First-principles data

Ca2CdO3 (space group No. 71) by r²SCAN => volume 13.5 Å³/atom
C3H3IN2O3 (space group No. 11), external pressure of 3 GPa by HSE06+D3(BJ) (remark: without LO-TO splitting) => highest zone-center phonon 3247 cm-1
1T'-molybdenum ditelluride by rev-vdW-DF2 => density of states within about 0.4 eV of the Fermi level 0.382 states/eV per atom
Y2CN2O2 (space group No. 194) by DD-r2SCANH => theoretical band gap 6.04 eV
TiVCr2N4 (space group No. 47) by LDA (remark: doubtful: it includes the strain energy of another functional's geometry) => formation energy -1.15 eV/atom
Fe2Co3Ga (space group No. 164), biaxially strained by +2% in the (0001) plane by PBEsol => density of states within about 0.4 eV of the Fermi level 0.625 states/eV per atom, spin polarisation near the Fermi level -38.68 %, largest spin moment on one atom 2.791 μB, mean in-plane stress, positive in tension 8.422 GPa
Cu2WSe5 (space group No. 12) by r²SCAN => density 5.862 g/cm³, mean distance to the nearest neighbour 2.350 Å, lattice constant a 12.18 Å, lattice constant b 7.581 Å, lattice constant c 10.25 Å, β of the conventional cell 122.3 °
cadmium selenate (CdSeO4) (space group No. 63) by HISS => volume 14.4 Å³/atom
BaCa2Ag3O6 (space group C2/m) by rSCAN => density of states within about 0.4 eV of the Fermi level 0.155 states/eV per atom
Sc4In3Te (space group No. 65) by HSE06 => theoretical band gap 0.00 eV
FeCoPtNi (space group No. 10), biaxially strained by +2% in the (100) plane by vdW-DF-C09 => density of states within about 0.2 eV of the Fermi level 0.871 states/eV per atom, mean Fermi velocity 3.261 10⁵ m/s, spin polarisation near the Fermi level -55.61 %, largest spin moment on one atom 2.852 μB
Rh4NiCu5 (space group No. 156), biaxially strained by +1% in the (0001) plane by PBEsol => volume 12.5 Å³/atom
zincblende beryllium sulphide (space group No. 216), biaxially strained by +2% in the (001) plane by PBEsol => hole mass (harmonic mean over directions) 0.470 m_e, energy relative to the unstrained cell 5.481 meV/atom, mean in-plane stress, positive in tension 3.211 GPa
Ba3TaS6 (space group C2/m) by r²SCAN => density of states within about 0.2 eV of the Fermi level 1.156 states/eV per atom
Nb2Ti4Cu3 (space group No. 164) by SevenNet-l3i5 (machine-learned potential) => formation energy 0.03 eV/atom
HgAg5Zn2 (space group No. 139) by PBEsol => theoretical band gap 0.00 eV